Within r2SCAN+D3(BJ), C8H12O4 (space group P-1) (remark: without LO-TO splitting) is found to have a highest phonon wavenumber at q = 0 (without LO–TO splitting) of 3633 cm⁻¹.
Within PBEsol, NbOs₆W (space group P3̄m1, trigonal) is found to have a density of 20.27 g/cm³, a ⟨d_NN⟩ of 2.685 Å, a cell parameter a of 5.518 Å, a lattice parameter c of 8.810 Å and an average Os-site bond length (12 nearest neighbors) of 2.738 Å.
Co₃Hf₂Zr (space group P4/mmm, tetragonal) was studied in PBEsol+SOC, where its density of states within about 0.2 eV of the Fermi energy equals 1.070 states/eV per atom, its highest spin moment of any atom equals 0.558 Bohr magnetons and its largest orbital moment magnitude on any atom equals 0.035 Bohr magnetons.
Within r²SCAN, C₈MoSi₄Ti₃ (space group R3m, rhombohedral) (pressurized to 1.5 GPa) is found to have a cell parameter a of 3.155 Å, a lattice parameter c of 64.56 Å, a density of 4.010 g/cm³, a ⟨d_NN⟩ of 1.929 Å, a minimum distance from Si to its nearest neighbors of 1.877 Å and a d_max from Si to its first coordination shell of 1.946 Å.
Within PBEsol, CrNV₂Zn (space group P4/mmm, tetragonal) is found to have a density of 6.814 g/cm³, a ⟨d_NN⟩ of 2.068 Å, a cell parameter a of 3.899 Å, a lattice parameter c of 3.739 Å and an average V-site bond length (2 nearest neighbors) of 1.950 Å.
Ge (space group P43212) was studied in PBEsol, where its Debye temperature from elastic constants equals 339.9 K. Experiment gives Ge (diamond, Fd-3m) a Debye temperature of 378 K (0 K).
Within PET-MAD-S 1.6 (machine-learned potential), RaPdCl6 (space group R-3m) is found to have a bulk elastic modulus of 22 GPa.
Within BLYP, InZr₃ (space group P6₃/mmc, hexagonal) (remark: doubtful: it includes the strain energy of another functional's geometry) is found to have a formation enthalpy of -0.14 eV/atom.
Al₄Nb₃ (space group I4/mmm, tetragonal) was studied in PET-OMAD-S (machine-learned potential), where its lowest optical-branch frequency at the BZ center (negative for an imaginary mode) equals 100.9 cm⁻¹.
MgNbNi₂ (space group Fm3̄m, cubic) was studied in HSE06, where its bulk elastic modulus equals 158 GPa.
Within r²SCAN, CGe₆Si₆Sn (space group Cm, monoclinic) is found to have a cell parameter a of 16.72 Å, a b of 3.848 Å, a lattice parameter c of 9.474 Å, a density of 4.320 g/cm³, a ⟨d_NN⟩ of 2.282 Å and a ∠(a, c) of the conventional cell of 112.0 °.
Au₈InSn₂ (space group C2/m, monoclinic) ((001)-plane biaxial strain: -1.5%) was studied in HSE06, where its theoretical band gap equals 0.00 eV.